Computed values

cubic ZnTe, Ni_i
functional: r2SCAN+rVV10 with HSE06 band edges
remark: a lower state may be missing; such peaks were too low in GaN
PL band maximum ħω_max for radiative capture of a CBM electron in charge state +1: 1.44 eV

aqueous conversion of [TeO2(HO2)(OH)3]²⁻ (octahedral, singlet, ligand bound by 1 O, protonated at O) to [TeO3(HO2)(OH)]²⁻ (trigonal bipyramidal, singlet, ligand bound by 1 O, protonated at O), balanced by liquid water; ligand, in any protonation state: peroxide
functional: ωB97M-V/SMD//B3LYP-D4 with no outer waters
remark: not checked against measurements
standard Gibbs energy change (ΔG°, 25 °C): 10.7 kJ mol⁻¹

C₃≡Si• defect near the nitrided SiO2/4H-SiC interface on the (0001) and (000-1) faces, 0.7 Å into the 4H-SiC from interface 1, the Si face, (0001), of 4H-SiC against nitrided SiO2, total charge 0, reaction: Si-H + H′2 → Si-H′ + HH′
functional: r2SCAN + transition-state theory with a kT/h prefactor
remark: one path at one site in one model; the same calculation in HSE06 missed its lab check
common logarithm of the forward rate coefficient in s⁻¹, with zero-point correction, at 125 °C: -17.5
common logarithm of the forward rate coefficient in s⁻¹, with zero-point correction, at 400 °C: -4.8
log10 k_−1 (k_−1 in s⁻¹, reverse step, ZPE-corrected) at 125 °C: -17.5
log10 k_−1 (k_−1 in s⁻¹, reverse step, ZPE-corrected) at 400 °C: -4.8

gaseous Ti(OiPr)⁻, triplet, anion of: isopropoxotitanium
functional: ωB97X-D3(BJ)
Ti-O internuclear distance: 1.903 Å

gas-phase formation of TaCl4I and AlClI2 from TaCl5 and AlI3 via ligand exchange
functional: ωB97X-D3(BJ)
new Ta–I bond length in the first product: 2.61 Å
Mayer bond order between the newly bonded Ta and I atoms in the first product: 1.27
Hirshfeld atomic charge of tantalum in product 1: 0.54 e

OH-terminated amorphous SiO2 (4.1 OH nm⁻²), reaction O-H* + MoCl5 → O-MoCl4* + HCl at a full inhibitor layer of 1,2,4-triazole (bound by triazole + OH* → C2H2N3* + H2O; 3.4 per nm²), less one molecule per cell,, 1.45 nm² periodic slab, gas held at 10 Pa
functional: transition-state theory on r2SCAN+rVV10
remark: not checked against measurements; one patch of a glass that a learned potential made; the slab has a lower form; with estimated vibrations
log10 of the frequency factor for reaction of the adsorbed molecule in s⁻¹ at 400 °C: 13.2

gaseous SnF4(CO), name: carbonyltetrafluorotin
functional: r2SCAN-D4//ωB97X-D3(BJ)
remark: not checked against measurements; DFT may falsely share the charge between the ion's pieces
adiabatic IE to a weakly bound cationic complex of fragments: 11.94 eV

tetragonal (P42/nmc) phase of Hf0.5Zr0.5O2 doped with Sr on 3.12% of cation sites, with 1.56% of the O sites vacant for charge compensation, epitaxial constraint: polar phase (111), biaxial strain +3%, orientation of lowest energy for this phase, 1 SQS, Zr16Hf15SrO63
functional: GGA-PBEsol
remark: not checked against measurements; the tetragonal cell is distorted, and is tetragonal only on average
pseudocubic lattice parameter, shortest axis: 5.116 Å
intermediate pseudocubic lattice parameter: 5.157 Å
longest pseudocubic lattice constant: 5.224 Å